First-principles data

According to r2SCAN+rVV10, YGaCl (P-3m1) has a crystal density of 4.50 g/cm3, a formation energy with respect to competing phases of -6 meV/atom, a cohesive energy (E_coh) of 4.53 eV atom⁻¹ and a DOS at the Fermi level of 0.16 per eV per atom. According to r2SCAN+rVV10, AuBa2O2Br (R-3m) has a crystal density of 6.08 g/cm3, a formation energy with respect to competing phases of 10 meV/atom and a cohesive energy (E_coh) of 4.79 eV atom⁻¹. At the DFT-r2SCAN level, wolframite-type scandium tantalate shows a crystal density of 6.89 g/cm3, a formation energy with respect to competing phases of -72 meV/atom and a cohesive energy (E_coh) of 7.35 eV atom⁻¹. According to r2SCAN+rVV10, ThCr2Si2-type Co2SrSi2 (I4/mmm) has a crystal density of 5.34 g/cm3, a formation energy with respect to competing phases of -9 meV/atom, a cohesive energy (E_coh) of 4.78 eV atom⁻¹ and a DOS at the Fermi level of 0.32 per eV per atom.